K2Li2P2O7 (C2/c) was studied in r²SCAN, where its valence-band separation E_v1 − E_v2 equals 0.00 eV. NdCoGe (P4/nmm) was studied in r²SCAN, where its L* value equals 70, its CIELAB a* equals 3, its CIE b* equals 0.00 and its chroma in the CIE L*a*b* colour space equals 3. SrGa2H2 (P-3m1) was studied in r²SCAN, where its E_f equals -0.5 eV per atom. Ca2Cu2Sn3 (C2/m) was studied in r²SCAN, where its L* value equals 80, its CIELAB a* equals 2, its CIE b* equals 1 and its chroma in the CIE L*a*b* colour space equals 3. MnVAsO6 (P-31c) was studied in r2SCAN+U, where its Curie point T_c equals 6.1 K, its T_MF equals 7.9 K, its Weiss temperature equals 7.9 K, its spin wave (SW) bandwidth W_SW equals 1.6 meV, its spin stiffness D equals 4.0 meV Å² and its exchange stiffness constant equals 0.08 pJ/m. Within r2SCAN+rVV10, Bi(AsF6)F2 (P21/m) is found to have a minimum As–F interatomic distance of 1.69 Å and a minimum Bi–F interatomic distance of 2.22 Å. InNbSeS (P3m1) was studied in r²SCAN, where its ε_2^inter(0.5 eV) equals 53, its ε_2^inter(0.75 eV) equals 42, its ε_2^inter(1 eV) equals 30, its ε_2^inter(1.25 eV) equals 10, its ε_2^inter(1.5 eV) equals 5.5 and its ε_2^inter(2 eV) equals 10. Within r²SCAN, Mn5Se8 (P-3m1) is found to have an average net Bader charge per Mn atom of 1.18 e and an average net Bader charge per Se atom of -0.74 e.